Task: estimate the optB88-vdW//r2SCAN+rVV10 result for MoO2Cl2 adsorbed on a full inhibitor layer of benzotriazole (bound by benzotriazole + NH2* → C6H4N3* + NH3; 3.4 per nm²) on amorphous Si3N4 film surface with NH2 and NH site densities of 4.3 and 4.3 nm⁻², respectively (1.16 nm² supercell) (remark: not checked against measurements; one patch of a glass that a learned potential made; the slab has a lower form).
Answer: E_ads of the molecule (negative = bound) -0.87 eV